Simulation summary

Within DFT (r2SCAN), Ge migration by the interstitial mechanism in HfSiO4 (space group I41/amd) (zircon-type, charge +4) (remark: r2SCAN's barrier changed by +0.46 eV from the smaller supercell to the larger, so it may not be converged in the cell's size) is found to have a migration barrier (along [0 0 1]) of 1.26 eV and a upper bound on the migration barrier (in all three dimensions) of 2.31 eV.
Within DFT (r2SCAN), Ca<sub>i</sub> migration in polar orthorhombic hafnium oxide (q = +2) (remark: r2SCAN's barrier changed by +0.47 eV from the smaller supercell to the larger, so it may not be converged in the cell's size; this method missed its lab check) is found to have a migration barrier (along [0 0 1]) of 2.17 eV.
Within hybrid DFT (HSE06), Bi migration by the vacancy mechanism in SiC (4H, on Si's site, paired with a vacancy of Si, charge +1, unpaired electrons: 2) (remark: this method missed its lab check) is found to have a migration barrier (within the (0 0 1) plane) of 6.98 eV.
Zn<sub>i</sub> migration in zinc-blende boron arsenide (q = +2) was studied in DFT (r2SCAN) (remark: this method missed its lab check), where its migration barrier (in all three dimensions) equals 1.44 eV.
Hf<sub>i</sub> migration in GaSb (gallium antimonide) (q = +1, unpaired electrons: 3) was studied in hybrid DFT (HSE06) (remark: If the spin changes on the way, to 1 unpaired electrons, the barrier in r2SCAN could be as low as 1.19 eV), where its migration barrier (in all three dimensions) equals 1.68 eV.
O<sub>i</sub> migration in orthorhombic SrLu<sub>2</sub>O<sub>4</sub> (strontium lutetium oxide) (space group Cmcm, no. 63) (ion charge: -2, path: the easiest) was studied in HSE06 on a learned potential's paths, where its migration barrier equals 0.32 eV.
V<sub>S</sub> migration in K2NiF4-type ZrBa<sub>2</sub>S<sub>4</sub> (ion charge: -2, path: the easiest) was studied in HSE06 on a learned potential's paths, where its migration barrier equals 0.65 eV.
N<sub>i</sub> migration in ordered zinc-blende In<sub>0.5</sub>Ga<sub>0.5</sub>As (q = 0, unpaired electrons: 1) was studied in RPA+ on HSE06's orbitals (remark: In r2SCAN, at the highest saddle, a mostly filled level lies 0.45 eV above the host's conduction edge, so with that method's gap the defect may not hold this charge there; The program warned of gap_may_close and lost_moment), where its migration barrier (within the (0 0 1) plane) equals 0.78 eV.
Sb<sub>i</sub> migration in ZnSe (zinc selenide) (q = +3) was studied in RPA+ on r²SCAN's orbitals (remark: this method missed its lab check), where its migration barrier (in all three dimensions) equals 0.35 eV.
Within RPA+ on r²SCAN's orbitals, Au migration by the interstitial mechanism in AlN (wurtzite, charge +1) (remark: this method missed its lab check) is found to have a migration barrier (within the (0 0 1) plane) of 1.23 eV.
Si<sub>i</sub> migration in bulk 2H-tungsten diselenide (q = 0) was studied in DFT (r2SCAN) (remark: this method missed its lab check), where its migration barrier (within the (0 0 1) plane) equals 1.35 eV.
Within r²SCAN+U+rVV10 on a learned potential's paths, Na migration by the vacancy mechanism in Cs2NaCoCl6 (space group Immm) (charge: 1, path: the easiest) is found to have a migration barrier of 1.26 eV.
B<sub>i</sub> migration in fluorite-type calcium fluoride (q = -1, unpaired electrons: 2) was studied in hybrid DFT (HSE06) (remark: this method missed its lab check), where its migration barrier (in all three dimensions) equals 1.14 eV.
Ag<sub>i</sub> migration in corundum alumina (q = +2, unpaired electrons: 1) was studied in DFT (r2SCAN) (remark: this method missed its lab check), where its migration barrier (in all three dimensions) equals 2.06 eV.
Within RPA+ on r²SCAN's orbitals, K<sub>i</sub> migration in orthorhombic disilicon dinitride oxide (q = +1) (remark: this method missed its lab check) is found to have a migration barrier (along [0 0 1]) of 0.91 eV.
Zn<sub>i</sub> migration in CdTe (cadmium telluride) (q = +2) was studied in hybrid DFT (HSE06) (remark: this method missed its lab check), where its migration barrier (in all three dimensions) equals 0.80 eV.
Within CCSD(T) embedded in RPA+, Cu<sub>i</sub> migration in anatase titanium dioxide (q = +2, unpaired electrons: 1) (remark: this method missed its lab check) is found to have a migration barrier (in all three dimensions) of 1.03 eV.
Within hybrid DFT (HSE06), B<sub>i</sub> migration in α-quartz germanium dioxide (q = +1) is found to have a migration barrier (in all three dimensions) of 2.89 eV.
Diffusion of Au-site Pd via Au vacancies in Au (gold) was studied in DFT (r2SCAN), where its migration barrier (in all three dimensions) equals 0.96 eV, its top of the highest hop in which the guest moves equals 0.96 eV, its activation energy of diffusion equals 1.43 eV, its vacancy formation energy equals 0.46 eV and its solute-vacancy binding energy (positive if they attract) equals -0.01 eV. In the lab, Au (Fm-3m) shows an activation energy of diffusion of 2.02 eV (for Pd, at 0.73-0.95 of melting point).
Within r²SCAN on a learned potential's paths, V<sub>Ga</sub> migration in cubic gallium nitride (ion charge: 3, path: the easiest) is found to have a migration barrier of 2.06 eV.
N<sub>i</sub> migration in rutile tin dioxide (q = +3) was studied in DFT (r2SCAN), where its migration barrier (along [0 0 1]) equals 0.62 eV and its upper bound on the migration barrier (in all three dimensions) equals 0.91 eV.
Within DFT (r2SCAN), Zn<sub>i</sub> migration in β-silicon nitride (q = +2) (remark: The lowest form's or the saddle's largest moves, in the smaller cell and then in HSE06, add up to over 0.8 Å, so HSE06's value is less sure) is found to have a migration barrier (along [0 0 1]) of 0.03 eV.
Diffusion of Pt-site Zr via Pt vacancies in Pt (platinum) was studied in DFT (r2SCAN), where its migration barrier (in all three dimensions) equals 1.39 eV, its top of the highest hop in which the guest moves equals 1.39 eV, its activation energy of diffusion equals 2.00 eV, its vacancy formation energy equals 0.58 eV and its solute-vacancy binding energy (positive if they attract) equals -0.03 eV.
Within DFT (r2SCAN), W<sub>i</sub> migration in garnet YAG (q = +2, unpaired electrons: 2) is found to have a migration barrier (in all three dimensions) of 1.15 eV.
Li<sub>i</sub> migration in cuprite cuprous oxide (q = +1) was studied in RPA+ on r²SCAN's orbitals (remark: this method missed its lab check), where its migration barrier (in all three dimensions) equals 0.06 eV.
Within r²SCAN on a learned potential's paths, V<sub>Zn</sub> migration in tetragonal ordered Cd<sub>0.2</sub>Zn<sub>0.8</sub>Se (space group I-4m2, no. 119) (ion charge: 2, path: the easiest) is found to have a migration barrier of 1.19 eV.
Within DFT (r2SCAN), diffusion of Y-site Hf via Y vacancies in rhombohedral yttrium oxyfluoride (q = -2) is found to have a migration barrier (within the (0 0 1) plane) of 3.18 eV, a top of the highest hop in which the guest moves of 3.18 eV and a upper bound on the migration barrier (in all three dimensions) of 4.68 eV.
V<sub>F</sub> migration in LiF (lithium fluoride) (q = +1) was studied in CCSD(T) embedded in RPA+, where its migration barrier (one hop, over the shortest distance, 2.82 Å) equals 0.82 eV.
Within hybrid DFT (HSE06), Ti<sub>i</sub> migration in β-gallium oxide (q = +4) is found to have a migration barrier (along [0 0 1]) of 0.86 eV.
Zr migration by the interstitial mechanism in BN (space group F-43m) (zinc-blende, charge +2) was studied in DFT (r2SCAN), where its migration barrier (in all three dimensions) equals 3.68 eV.
Pd migration by the vacancy mechanism in Pd3As2S8 (space group P-3m1) (charge: 2, path: the easiest) was studied in r²SCAN+rVV10 on a learned potential's paths, where its migration barrier equals 1.40 eV.
Within hybrid DFT (HSE06), diffusion of Sc-site Fe via Sc vacancies in bixbyite scandium oxide (q = -3, unpaired electrons: 5) is found to have a migration barrier (in all three dimensions) of 2.40 eV and a top of the highest hop in which the guest moves of 1.90 eV.